Simulation summary

[MGGAC] As3Hf8Ni4P [Cm, no. 8]: DOS near E_F (about ±0.4 eV) = 0.577 states/eV per atom
[LDA] BiS (bismuth monosulfide) [P-3m1, no. 164], [1-100]–[0001] shear strain: +1.2% (remark: doubtful): DOS near E_F (about ±0.4 eV) = 0.154 states/eV per atom
[r²SCAN+D3(BJ)] HfSe8TaTiZr [Cm, no. 8], pressure: 1 GPa: DOS near E_F (about ±0.4 eV) = 0.333 states/eV per atom
[r²SCAN] Y4Sb3Bi [Pmmm]: DOS near E_F (about ±0.4 eV) = 0.111 states/eV per atom, energy per atom referenced to the I4/mmm atomic arrangement = -0.483 meV/atom
[PBEsol] B4RuU [Cmmm, no. 65]: DOS near E_F (about ±0.4 eV) = 0.923 states/eV per atom
[HSE06] Ag3Br8Cu [R-3m, no. 166], pressure: 4 GPa (remark: doubtful: the run may have ended in a false, metastable or unconverged electronic or spin state): DOS near E_F (about ±0.4 eV) = 0.443 states/eV per atom
[LDA] SrCuO6I [P-31c], -3% biaxial strain in the (0001) plane (remark: doubtful: the average over energy may be far from the value at the Fermi level itself, and can even change the other way): DOS near E_F (about ±0.4 eV) = 0.564 states/eV per atom
[PBEsol] TiRu6Ge6 [P6/mmm]: DOS near E_F (about ±0.4 eV) = 0.950 states/eV per atom, spin polarisation of the electronic states near the Fermi level = -2.03 %, largest atomic spin magnetic moment = 0.643 μB